DFT results

Calculations on orthorhombic Al3PAs2 (space group Imm2, No. 44) (uniaxial strain ε = +1% along [010]) with PBEsol+SOC yield an effective mass of electrons of 0.32 m_e.
With DFT (PBE), we obtain for trigonal Zn3SSeTe (space group P3m1, No. 156) (biaxially strained by +1.5% in the (0001) plane) an effective mass of electrons of 0.09 m_e.
With revPBE, we obtain for monoclinic Y2Si2O7 (space group P21/m, No. 11) (uniaxial strain ε = +1% along [100]) an effective mass of electrons of 0.49 m_e.
With PBE+D3(BJ), we obtain for Cd7S3Se2Te2 (space group Imm2) (-0.5% biaxial strain in the (010) plane) an effective mass of electrons of 0.07 m_e.
With r2SCAN meta-GGA, we obtain for Na2TaNbO6 (space group R3) (+2% biaxial strain in the (0001) plane) (remark: doubtful) an effective mass of electrons of 0.73 m_e.
With DFT (PBEsol), we obtain for orthorhombic ordered Ba0.5Ca0.5HfO3 (space group Amm2, No. 38) an effective mass of electrons of 0.69 m_e.
Calculations on monoclinic Ba4ZrSnO8 (space group C2/m, No. 12) with DFT-LDA yield an effective mass of electrons of 0.49 m_e.
With LDA+U, we obtain for CuBiBr2I2 (space group P2/m) (at 1.5 GPa) (remark: doubtful) an effective mass of electrons of 0.39 m_e.
Calculations on orthorhombic ordered Ge0.0625Si0.9375 (space group Amm2, No. 38) (biaxially strained by +1.5% in the (010) plane) with GFN1-xTB (tight binding) yield an effective mass of electrons of 0.37 m_e.
Calculations on orthorhombic Al2GaP2As (space group Imm2, No. 44) with DFT (PBE) (remark: doubtful) yield an effective mass of electrons of 0.35 m_e.
With DFT (PBE), we obtain for InGa2N3 (space group R3) an effective mass of electrons of 0.08 m_e.
With DFT (PBE), we obtain for SnSiO4 (space group Pmma) (at 3 GPa) an effective mass of electrons of 0.52 m_e.
Calculations on ScAlO3 (space group C2/c) with TPSS yield an effective mass of electrons of 2.20 m_e.
Calculations on SnWO5 (space group Pm) (-2.4% uniaxial strain along [001]) with DFT (PBEsol) yield an effective mass of electrons of 0.55 m_e.
Calculations on trigonal ordered Hg0.375Zn0.625S (space group P3m1, No. 156) with GLLB-SC yield an effective mass of electrons of 0.14 m_e.
With DFT-LDA, we obtain for trigonal SnSi5C6 (space group P3m1, No. 156) (uniaxial strain ε = +3% along [11-20]) an effective mass of electrons of 0.39 m_e.
With r2SCAN meta-GGA, we obtain for rhombohedral Sc4Al3N7 (space group R-3m, No. 166) an effective mass of electrons of 0.39 m_e.
With GLLB-SC, we obtain for trigonal CuP2SbSe6 (space group P-31c, No. 163) an effective mass of electrons of 0.19 m_e.
Calculations on tetragonal Y2O3 (space group P-421c, No. 114) ((110) plane strained biaxially by +2.4%, remaining dimensions unchanged) with DFT (PBEsol) yield an effective mass of electrons of 0.51 m_e.
With DFT (PBE), we obtain for monoclinic YSc2In3N6 (space group C2/m, No. 12) (remark: doubtful) an effective mass of electrons of 0.22 m_e.
With mBJ, we obtain for monoclinic TaSbO5 (space group C2/m, No. 12) an effective mass of electrons of 0.42 m_e.
With PBE+D3(BJ), we obtain for orthorhombic SrSnS3 (space group Pnma, No. 62) (uniaxial strain ε = +4.5% along [100]) an effective mass of electrons of 0.55 m_e.
With RPBE, we obtain for TiSiO4 (space group F-43m) (remark: doubtful) an effective mass of electrons of 3.76 m_e.
Calculations on monoclinic B12GeC2 (space group Cm, No. 8) (uniaxial strain ε = +2.4% along [001]) with GLLB-SC (remark: doubtful) yield an effective mass of electrons of 0.40 m_e.
With optB86b-vdW, we obtain for orthorhombic ordered W0.25Mo0.75S2 (space group Pmm2, No. 25) (biaxially strained by +2% in the (010) plane) an effective mass of electrons of 0.61 m_e.
With rev-vdW-DF2, we obtain for orthorhombic WO2Cl2 (space group Pmc21, No. 26) (uniaxial strain ε = -3% along [100]) (remark: doubtful) an effective mass of electrons of 0.68 m_e.
With PW91, we obtain for GeHf5N8 (space group I-4) an effective mass of electrons of 1.10 m_e.
With mBJ, we obtain for tetragonal Ca2AlTaO6 (space group P4/mmm, No. 123) (remark: doubtful) an effective mass of electrons of 0.50 m_e.
Calculations on cubic LaAlO3 (space group Pm-3m, No. 221) (biaxially strained by -2% in the (111) plane) with DFT (PBEsol) yield an effective mass of electrons of 0.52 m_e.
Calculations on 1T-HfS2 (uniaxial strain ε = +1% along [1-100]) with PBE+D3(BJ) (remark: doubtful) yield an effective mass of electrons of 0.55 m_e.
Calculations on In2Ga3AlP6 (space group P3m1) with r2SCAN meta-GGA yield an effective mass of electrons of 0.14 m_e.
With DFT-LDA, we obtain for nitratine (NaNO3) (space group R-3c) an effective mass of electrons of 2.43 m_e.